* pyrochlore Sc₂Si₂O₇, Mg_Sc defect, optimal growth conditions for forming the defect: r2SCAN with HSE06 band edges (remark: further charges may be stable) defect formation energy of the 0 charge state for EF at the valence band edge 1.39 eV, defect formation energy of the -1 charge state for EF at the valence band edge 2.35 eV
* hafnon (HfSiO₄), Si_Hf–N_O pair: r2SCAN binding energy Eb (energy cost of separating the pair) for N_O[3+] + Si_Hf[0] ⇌ (N_O-Si_Hf)[3+] 3.81 eV, binding energy Eb (energy cost of separating the pair) for N_O[+] + Si_Hf[0] ⇌ (N_O-Si_Hf)[+] 1.59 eV, binding energy Eb (energy cost of separating the pair) for N_O[0] + Si_Hf[0] ⇌ (N_O-Si_Hf)[0] 0.79 eV, binding energy Eb (energy cost of separating the pair) for N_O[-] + Si_Hf[0] ⇌ (N_O-Si_Hf)[-] 0.85 eV, binding energy Eb (energy cost of separating the pair) for N_O[-] + Si_Hf[-] ⇌ (N_O-Si_Hf)[2-] 0.55 eV, binding energy Eb (energy cost of separating the pair) for N_O[-] + Si_Hf[2-] ⇌ (N_O-Si_Hf)[3-] -0.20 eV
* bridgmanite (MgSiO3) [Pnma], Si on Mg's site: DD-RSH-CAM (remark: further charges may be stable) trap level Et − Ev (2+/+) 5.99 eV, trap depth Ec − Et (2+/+) 3.89 eV, trap level Et − Ev (+/0) 6.64 eV, donor ionization energy (+/0) 3.23 eV, trap level Et − Ev (0/2-) 8.19 eV, trap depth Ec − Et (0/2-) 1.69 eV
* ZnIn₂SeTe₃ [I4̄, #82], random solid solution: r2SCAN+rVV10 heat of mixing 10.2 meV per atom, regular-solution interaction parameter 0.096 eV per shared site, theoretical density 5.65 g/cc, unit-cell volume increase over the Vegard value 0.3 %
* La6SiSe2S3 [C2/m], (11-2) surface, ending in La6SiSe2S3 over La6SiSe2S3: r2SCAN+rVV10 Δz of surface La (positive away from the slab center) -0.15 angstrom, Δz of surface Se (positive away from the slab center) 0.11 angstrom, Δz of surface S (positive away from the slab center) 0.04 angstrom, Δz of surface Si (positive away from the slab center) 0.06 angstrom
* cubic double perovskite Ba₂MgWO₆, N_O defect: r2SCAN with HSE06 band edges FWHM at 300 K of the luminescence from electron capture by a centre of charge 0 0.73 eV
* Na₂MnGeO₄(011) [Pc, #7], terminated by half a plane of Na over O, from the bulk band edges: r2SCAN+U VBM depth below vacuum 5.11 eV
* Zr₀.₇₄₃Po₀.₂₅₇O₂ [Fm3̄m, #225], random solid solution: r2SCAN (remark: The cell didn't keep the structure that is given, since its atoms lie 0.38 Å (rms) from their sites, so its values are those of a distorted form) E_f -3.00 eV/atom
* SrBe₂N₂ [I4/mcm, #140], La_Sr defect, optimal growth conditions for forming the defect: r2SCAN with HSE06 band edges defect formation enthalpy with the Fermi energy at midgap -1.14 eV
* Al2S3 [I41/amd], interstitial H: r2SCAN with HSE06 band edges trap level Et − Ev (+/-) 2.08 eV, trap depth Ec − Et (+/-) 0.51 eV
* Hf2ON2 [I4/mmm], C on O's site: HSE06 trap level Et − Ev (2+/0) 0.21 eV, trap depth Ec − Et (2+/0) 2.81 eV, acceptor ionization energy (0/-) 2.31 eV, trap depth Ec − Et (0/-) 0.72 eV
* La₃Ir₀.₃₇₅Ta₀.₆₂₅O₇ [Cmcm, #63], random solid solution: r2SCAN heat of mixing 1.1 meV per atom, regular-solution interaction parameter 0.053 eV per shared site, theoretical density 7.25 g/cc, unit-cell volume increase over the Vegard value 0.4 %
* YMgAlSe₄ [Imma, #74], Mg_Y defect: r2SCAN+rVV10 with HSE06 band edges (remark: further charges may be stable) ZPL position for electron capture by a center of charge 0 0.99 eV, relaxation energy for electron capture in charge state 0 0.67 eV, ⟨ħω⟩ (e⁻ capture, initial q = 0) 24 meV, lower-bound estimate of the Huang–Rhys parameter S for electron trapping in charge state 0 27.4, classical barrier for nonradiative electron capture in the 0 charge state 0.04 eV
* GdTa3O9 [P21/m], (10-1) surface, ending in Gd over 2 O: r2SCAN local magnetic moment of the topmost Gd atoms 6.83 μ_B
* periclase (MgO), Sc_Mg–B_Mg pair: HSE06 (remark: B_Mg–Sc_Mg(-2) has rearranged away from the named sites; shallow levels aren't counted) q_min (most negative stable charge) -2 e
* InCrO₄(112) [Cmcm, #63], terminated by O over O, O, O and Cr: r2SCAN+U local magnetic moment of the topmost Cr atoms 0.75 μ_B
* PbYb₂S₄(001) [Pnma, #62], terminated by Pb over S, S and 2 Yb: r2SCAN+rVV10 Δz of surface Pb (positive away from the slab center) -0.43 angstrom
* NaFeF3 [Cmcm], (001) surface, ending in F over Fe, from the bulk band edges: r2SCAN+U VBM depth below vacuum 5.53 eV
* Yb₂O₂(CN₂) [P3̄m1, #164], (011̄1)-oriented surface, terminated by O over N, from the bulk band edges: r2SCAN electron affinity (EA) 5.22 eV
* YbPd₂Si₂(001) [I4/mmm, #139], terminated by half a plane of Yb over Si: r2SCAN work function Φ 2.75 eV
* B-Ta₂O₅, Naᵢ defect, optimal growth conditions for forming the defect: r2SCAN with HSE06 band edges (remark: further charges may be stable) defect formation energy of the +1 charge state for EF at the valence band edge -2.55 eV, defect formation energy of the 0 charge state for EF at the valence band edge 1.93 eV
* C₁₀H₈CoN₆O₄S₂(100) [P1̄, #2], terminated by 2 H (out of CH₂O) over S and 2 C, from the bulk band edges: r2SCAN+rVV10 VBM depth below vacuum 5.52 eV
* Bi₃In₃S₈ [R3̄m, #166]: r2SCAN+rVV10 Fermi-level density of states g(EF) in the presence of SOC 0.32 per eV per atom
* Mg5CdO6 [C2/m], Li on Mg's site, site 4h at 0 0.17 0.5, in the growth that favours it most: r2SCAN with HSE06 band edges (remark: further charges may be stable) defect formation enthalpy with the Fermi energy at midgap -0.47 eV